Computed values

formula & space group & system & functional & remark & result \\
\hline
hexagonal Sc$_6$NiTe$_2$ & P-62m, hexagonal & uniaxially strained by -2.4% along [11-20], zero transverse strain & DFT-PBEsol & - & D(E) averaged from about 0.2 eV below to about 0.2 eV above E$_F$ 1.206 states/eV per atom; E$_{strained}$ − E$_{unstrained}$ 4.511 meV atom⁻¹; uniaxial stress σ (positive in tension) -3.160 GPa \\
trigonal ZrTaN$_2$ & P-3m1, trigonal & - & DFT-r2SCAN & - & D(E) averaged from about 0.2 eV below to about 0.2 eV above E$_F$ 0.402 states/eV per atom; average Fermi velocity 5.107 10⁵ m/s \\
tetragonal RbLiAu$_2$ & P4/mmm, tetragonal & at 2 GPa & PW91 & - & D(E) averaged from about 0.2 eV below to about 0.2 eV above E$_F$ 0.211 states/eV per atom \\
orthorhombic Pt$_2$GeSi & Pmc2$_1$, orthorhombic & ε$_{biax}$ = -2% in the (001) plane & DFT-PBEsol & doubtful: the k-mesh, or the interpolation on it, may be too coarse & D(E) averaged from about 0.2 eV below to about 0.2 eV above E$_F$ 0.249 states/eV per atom \\
rhombohedral BiRu$_2$AlO$_6$ & R3, rhombohedral & - & DFT (LDA) & - & D(E) averaged from about 0.2 eV below to about 0.2 eV above E$_F$ 0.855 states/eV per atom \\
tetragonal Ga$_2$NSb & P-4m2, tetragonal & - & PBEsol+SOC & - & D(E) averaged from about 0.2 eV below to about 0.2 eV above E$_F$ 0.452 states/eV per atom; average Fermi velocity 6.301 10⁵ m/s \\
hexagonal SnGe & P6$_3$mc, hexagonal & uniaxial strain ∥ [0001]: +2.4% & DFT-r2SCAN & - & D(E) averaged from about 0.2 eV below to about 0.2 eV above E$_F$ 0.024 states/eV per atom; E$_{strained}$ − E$_{unstrained}$ 5.907 meV atom⁻¹; uniaxial stress σ (positive in tension) 2.735 GPa \\
monoclinic Ru$_2$Co & C2/c, monoclinic & - & DFT (LDA) & - & D(E) averaged from about 0.2 eV below to about 0.2 eV above E$_F$ 1.039 states/eV per atom \\
cubic Au$_3$Cd & Fm-3m, cubic & - & DFT-PBEsol & - & D(E) averaged from about 0.2 eV below to about 0.2 eV above E$_F$ 0.274 states/eV per atom \\
tetragonal Mg$_6$AuAg & P4/mmm, tetragonal & - & DFT-PBEsol & - & D(E) averaged from about 0.2 eV below to about 0.2 eV above E$_F$ 0.340 states/eV per atom \\
fluorite-type PtAl$_2$ & - & - & DFT (LDA) & - & D(E) averaged from about 0.2 eV below to about 0.2 eV above E$_F$ 0.397 states/eV per atom; average Fermi velocity 9.938 10⁵ m/s \\
monoclinic PtPdNi$_2$Ge$_4$ & Pm, monoclinic & ε$_{biax}$ = +1.5% in the (001) plane & BLYP & - & D(E) averaged from about 0.2 eV below to about 0.2 eV above E$_F$ 0.296 states/eV per atom \\
rhombohedral NbGe$_2$Sb & R3m, rhombohedral & fixed VGe$_2$Sb cell & DFT-PBE & - & D(E) averaged from about 0.2 eV below to about 0.2 eV above E$_F$ 0.567 states/eV per atom; average Fermi velocity 3.547 10⁵ m/s \\
cubic In & Im-3m, cubic & - & PBEsol+SOC & - & D(E) averaged from about 0.2 eV below to about 0.2 eV above E$_F$ 0.484 states/eV per atom; average Fermi velocity 14.13 10⁵ m/s \\
WZrS3Se & P3m1 & +1.2% biaxial strain in the (0001) plane & DFT (LDA) & doubtful & D(E) averaged from about 0.2 eV below to about 0.2 eV above E$_F$ 0.213 states/eV per atom \\
monoclinic HfPtSe$_2$Te$_2$ & P2/m, monoclinic & at 3 GPa & TPSS & - & D(E) averaged from about 0.2 eV below to about 0.2 eV above E$_F$ 0.276 states/eV per atom \\
trigonal Ti$_2$Mo$_2$CN$_3$ & P3m1, trigonal & uniaxial strain ∥ [0001]: -1.5% & rSCAN & doubtful & D(E) averaged from about 0.2 eV below to about 0.2 eV above E$_F$ 0.393 states/eV per atom; spin polarization around the Fermi energy -30.25 %; largest local spin magnetic moment μ$_{spin}$ 0.556 Bohr magnetons \\
cubic Cs$_3$Rb & Fm-3m, cubic & ε$_{biax}$ = -2% in the (111) plane & DFT-PBE & - & D(E) averaged from about 0.2 eV below to about 0.2 eV above E$_F$ 1.076 states/eV per atom; average Fermi velocity 4.466 10⁵ m/s \\
monoclinic NiCu & C2/m, monoclinic & - & DFT (LDA) & - & D(E) averaged from about 0.2 eV below to about 0.2 eV above E$_F$ 1.082 states/eV per atom; average Fermi velocity 2.342 10⁵ m/s; spin polarization around the Fermi energy -33.22 %; largest local spin magnetic moment μ$_{spin}$ 0.172 Bohr magnetons \\
Pt4SiGe3 & Pm & +0.5% biaxial strain in the (100) plane & DFT-PBE & - & D(E) averaged from about 0.2 eV below to about 0.2 eV above E$_F$ 0.247 states/eV per atom \\
monoclinic WMo$_3$N$_4$ & C2/m, monoclinic & - & DFT-r2SCAN & - & D(E) averaged from about 0.2 eV below to about 0.2 eV above E$_F$ 0.413 states/eV per atom \\
monoclinic Ta$_3$Nb$_2$C$_5$ & C2/m, monoclinic & ε$_{biax}$ = -1.2% in the (010) plane & DFT-PBEsol & - & D(E) averaged from about 0.2 eV below to about 0.2 eV above E$_F$ 0.322 states/eV per atom; E$_{strained}$ − E$_{unstrained}$ 7.343 meV atom⁻¹; ⟨σ$_∥$⟩ (tension positive) -8.554 GPa \\
MgAg2 & C2/m & - & DFT-PBEsol & - & D(E) averaged from about 0.2 eV below to about 0.2 eV above E$_F$ 0.269 states/eV per atom \\
hexagonal Ru$_9$Rh & P-6m2, hexagonal & ε$_{biax}$ = +1.2% in the (0001) plane & DFT-PBEsol & - & D(E) averaged from about 0.2 eV below to about 0.2 eV above E$_F$ 0.857 states/eV per atom; E$_{strained}$ − E$_{unstrained}$ 7.996 meV atom⁻¹; ⟨σ$_∥$⟩ (tension positive) 7.931 GPa \\